DFT results

Formula  Symmetry  Functional  Bulk modulus K [GPa]
Au3Al3SeS5  Cm, no. 8  DFT-r2SCAN  84
niobium chromium ruthenium nitride (Nb2CrRuN2)  P4mm, no. 99  DFT-PBEsol  309
Ti4C3Sb  P63/mmc, no. 194  PET-MAD-S 1.6 (machine-learned potential)  180
CaPbBi2As2O12  C2, no. 5  MACE-MPA-0 (machine-learned potential)  88
indium gallium phosphide (In2GaP3)  Cm, no. 8  DFT-PBEsol  71
RbNaPtC6N6  P312, no. 149  DFT-PBEsol  18
intermetallic Fe2Pt3Ni4  C2/m, no. 12  DFT-r2SCAN  215
HfZr2Ga2  P4/mbm  PET-OMat-S (machine-learned potential)  114
ordered MgYRh2Sn0.5Si1.5  Cm, no. 8  PET-OMat-S (machine-learned potential)  105
ordered Mo1.5W0.5OsTe4  P1, no. 1  PET-OMAD-S (machine-learned potential)  45
intermetallic Pd3Ni4  R3m, no. 160  MEAM (force field)  188
Ta3Mo3C4N2  P2, no. 3  DFT-PBEsol  354
intermetallic Nb2V4MoMn  Cmmm, no. 65  SevenNet-0 (machine-learned potential)  198
Ba3Sr3Ir3Al2Ga  Cm, no. 8  PET-OMat-S (machine-learned potential)  22
intermetallic FeIr3Zn2  Cmmm, no. 65  DFT-r2SCAN  242
NiSiO3  C2/c  DFT-PBEsol  117
intermetallic Mn3Fe6Co2Ni4  P-1, no. 2  MEAM (force field)  175
intermetallic CaCu4Zn2  I4/mmm, no. 139  DFT-PBEsol  99
AgCrO3F  C2/m  rVV10  23
intermetallic TiMnRuSn  F-43m, no. 216  DFT-PBEsol  206
intermetallic Ti4NiZn  P4/mmm, no. 123  PET-OMat-S (machine-learned potential)  117
Y4Si3Ge3  Cm  PET-OMAD-S (machine-learned potential)  81
ordered NiZr0.625Ti0.375  I4/mmm, no. 139  SevenNet-l3i5 (machine-learned potential)  132
Si2SO3  C2  MACE-MPA-0 (machine-learned potential)  35